crystal & system & theory & remark & isotropic static electronic polarizability [Å3] \\
\hline
gaseous PbMe2 & name: dimethyllead & ωB97M-V without VV10//ωB97X-D3(BJ) & not checked against measurements & 11.6 \\
gaseous SiH2(iPr) & name: dihydrido(isopropyl)silicon & ωB97M-V without VV10//ωB97X-D3(BJ) & not checked against measurements & 10.7 \\
gaseous As(NH2)2 & name: diamidoarsenic & ωB97M-V without VV10//ωB97X-D3(BJ) & not checked against measurements & 7.92 \\
gaseous WBr2 & name: tungsten dibromide & ωB97M-V without VV10//ωB97X-D3(BJ) & not checked against measurements & 13.3 \\
gaseous SiBr3I & name: tribromoiodosilane & ωB97M-V without VV10//ωB97X-D3(BJ) & not checked against measurements & 18.1 \\
gaseous TiCl4(AsH3) & name: (arsine)tetrachlorotitanium & ωB97M-V without VV10//ωB97X-D3(BJ) & not checked against measurements & 19.6 \\
gaseous CuMe & name: methylcopper & ωB97M-V without VV10//ωB97X-D3(BJ) & not checked against measurements & 6.79 \\
gaseous Ir(NH2)2 & name: diamidoiridium & ωB97M-V without VV10//ωB97X-D3(BJ) & not checked against measurements & 9.59 \\